diamond cubic silicon, Zn_Si-O_i, charge -1, spin 1/2, about Cs symmetry, nucleus: Si with 1 O at 1.63 Å, 2 Si at 2.32 Å and 1 Zn at 2.48 Å, with the most spin by HSE06 (remark: the isotropic part lacks core polarization) → smallest-magnitude principal value of the ²⁹Si hyperfine tensor -220 MHz, ²⁹Si A-tensor principal component of second-largest magnitude -222 MHz, largest-magnitude principal value of the ²⁹Si hyperfine tensor -330 MHz